S<sub>i</sub> diffusion in tungsten (space group Im-3m, #229) was studied in r2SCAN + harmonic transition-state theory (remark: not checked against measurements; the barrier differs much at the rougher settings that chose the path; most of the impurity would be trapped at vacancies, so a measured diffusivity would be lower), where its log₁₀[D(100 °C)/(m² s⁻¹)] equals -9.9, its log₁₀[D(400 °C)/(m² s⁻¹)] equals -8.6, its log₁₀[D(800 °C)/(m² s⁻¹)] equals -8.1, its Arrhenius activation energy E<sub>a</sub> of diffusion at 400 °C equals 0.21 eV and its log₁₀[D₀/(m² s⁻¹)] at 400 °C equals -7.1.
Within RPBE//r2SCAN+rVV10, the reaction O-H* + O-SiMe2(NMe2)* → (O)2SiMe2* + HNMe2 (later ligand exchange; following O-H* + SiMe2(NMe2)2 → O-SiMe2(NMe2)* + HNMe2; the grafted Si is bonded to one O of the surface) on a-SiO<sub>2</sub> surface, OH coverage 4.1 nm⁻² (surface cell area 1.45 nm²) (remark: not checked against measurements; one patch of a glass that a learned potential made) is found to have a reaction energy including product desorption of -0.32 eV, a ΔE(ads. products), pre-desorption reaction energy of -0.27 eV and an E<sub>des</sub> of the gaseous product of -0.05 eV.
Within r2SCAN, an Ru atom inserted into amorphous ZrO<sub>2</sub> (in the +3 charge state, mean over the most stable site of each cell) (remark: a learned potential made the glass) is found to have a net Bader charge of Ru of 1.50 e and a total magnetization of 1 μ_B.
Within transition-state theory on r2SCAN+rVV10, the reaction Ru(dmbd)(CO)3 → C9H9O3Ru* + H* (by C-H scission; Ru(dmbd)(CO)3 = tricarbonyl(2,3-dimethylbutadiene)ruthenium) at a full inhibitor layer of trimethoxy(propyl)silane (bound by Si(nPr)(OMe)3 → SiC6H15O3* + ½ H2; 1.9 per nm²) on clean Ru(0001) (cell footprint 1.57 nm², gas pressure set to 10 Pa) (remark: not checked against measurements; an unconfirmed saddle; assumes that the H is carried off; the inhibitors move aside, over an unknown barrier; with estimated vibrations) is found to have a log10 of the site-normalized net reaction rate in s⁻¹ at 150 °C, with competing channels neglected of -13.8, a log10 of the site-normalized net reaction rate in s⁻¹ at 250 °C, with competing channels neglected of -11.7 and a log10 of the site-normalized net reaction rate in s⁻¹ at 350 °C, with competing channels neglected of -10.2.